Simulation summary

Q: What does rev-vdW-DF2 give for the elementary step HCOOH* → HCO* + OH* over Rh(111) in the presence of 6.0 preadsorbed CO species per nm² (1.01 nm² of surface per periodic cell) (remark: the barrier may be too high, as the path starts above the reactants' lowest state)?
A: The C-O bond length in the transition state (breaking bond) is 2.03 Å, the magnitude of the imaginary vibrational wavenumber at the saddle point, slab kept rigid is 255 1/cm, the net atomic Bader charges summed over the adsorbate in the transition state is -0.45 e and the zero-point energy correction to the forward activation energy is -0.10 eV.